DFT results

DFT-r2SCAN run on CaFe2O4-type CaGa2O4 finished: density = 5.61 g/cm³, energy above competing phases = 0 meV/atom, cohesive energy = 5.16 eV/atom
DFT-r2SCAN run on CdZnS2 in Pna21 finished: density = 4.50 g/cm³, energy above competing phases = 6 meV/atom
DFT-r2SCAN run on inverse spinel NiGa2O4 in No. 74 finished: density = 6.16 g/cm³, energy above competing phases = -38 meV/atom, cohesive energy = 4.93 eV/atom
r2SCAN+D4 run on monoclinic AlTiTe3Cl in No. 6 finished: density = 4.45 g/cm³, energy above competing phases = 35 meV/atom, states at Fermi level = 0.23 per eV per atom
DFT-r2SCAN run on trigonal ZnGaIr4Te4 in No. 164 finished: density = 10.51 g/cm³, energy above competing phases = 221 meV/atom, cohesive energy = 4.34 eV/atom, states at Fermi level = 0.28 per eV per atom
r2SCAN+U run on gamma-Fe2SiO4 in Fd-3m finished: density = 4.82 g/cm³, energy above competing phases = 16 meV/atom [lab value: density 4.85 g/cm³ (spinel)]
DFT-r2SCAN run on Au4Zn in C2/m finished: density = 16.77 g/cm³, energy above competing phases = 23 meV/atom, cohesive energy = 3.13 eV/atom, states at Fermi level = 0.27 per eV per atom
r2SCAN+U+rVV10 run on FeO in I4/mmm finished: density = 5.82 g/cm³, energy above competing phases = 20 meV/atom [lab value: FeO (Fm-3m): density 5.721 g/cm³]
DFT-r2SCAN run on tetragonal Ta3W2Sn2 in No. 139 finished: density = 14.47 g/cm³, cohesive energy = 6.54 eV/atom, states at Fermi level = 0.591 per eV per atom
DFT-r2SCAN run on tetragonal La3Th2Ti2N8 in No. 107 finished: density = 7.80 g/cm³, cohesive energy = 6.49 eV/atom, states at Fermi level = 0.131 per eV per atom
DFT-r2SCAN run on trigonal Ca4ThGe3 in No. 162 finished: density = 4.47 g/cm³, energy above competing phases = 68 meV/atom, cohesive energy = 3.94 eV/atom, states at Fermi level = 0.18 per eV per atom
r2SCAN+rVV10 run on orthorhombic TlBr in No. 63 finished: density = 7.22 g/cm³, energy above competing phases = 9 meV/atom, cohesive energy = 2.86 eV/atom [lab value: TlBr (CsCl type, Pm-3m): cohesive energy 111.5 kcal/mol; TlBr (Pm-3m): density 7.54 g/cm³ (single crystal, 240 K)]
r2SCAN+U run on Zn3PtW4O16 in P-1 finished: density = 8.20 g/cm³, energy above competing phases = 68 meV/atom
r2SCAN+D4 run on BiVO4 in P21/m finished: density = 6.12 g/cm³ [lab value: BiVO4 (pucherite, Pbcn): density 6.63 g/cm³ (calculated from unit cell, X-ray)]
DFT-r2SCAN run on orthorhombic Th2Hf3 in No. 57 finished: density = 12.52 g/cm³, energy above competing phases = 33 meV/atom, cohesive energy = 6.16 eV/atom, states at Fermi level = 0.93 per eV per atom
DFT-r2SCAN run on monoclinic InGaTa4Te4 in No. 10 finished: density = 8.42 g/cm³, energy above competing phases = 44 meV/atom, cohesive energy = 4.97 eV/atom, states at Fermi level = 0.32 per eV per atom